Calculated properties

At the DFT (PBE) level, LiTl2Bi3Se6 [C2/m] (ε_biax = +0.75% in the (010) plane) shows a cell volume per atom of 29.2 Å³ per atom.
At the PW91 level, rutile NbO2 (under 8 GPa) shows an electronic DOS in a window of about ±0.2 eV centered on the Fermi energy of 0.462 states/eV per atom.
According to HSE06 hybrid DFT, a sheet of HfSn2Se6 has an E_vac − E_CBM of 5.53 eV.
According to DFT (PBE), an isolated sheet of NbSe2 (uniaxial strain of +1.5% in the sheet plane, transverse to the shortest primitive vector, no Poisson relaxation) has an electron work function of 5.56 eV.
According to DFT-LDA, Zn2Hg2SeTe3 [Pm] has a cell volume per atom of 29.1 Å³ per atom.
According to PET-OMat-S (machine-learned potential), CdZn3STe3 [Pm] has a formation energy per atom of -0.51 eV atom⁻¹.
According to DFT (PBE), Sb4Bi3Br3 [C2/m] has a cell volume per atom of 35.0 Å³ per atom.
According to DFT (PBEsol), wurtzite MgS (ε_biax = +1.6% in the (0001) plane) has a static εr of 6.9. Experimentally, unstrained MgS (rock salt, Fm-3m) has a static permittivity of 11.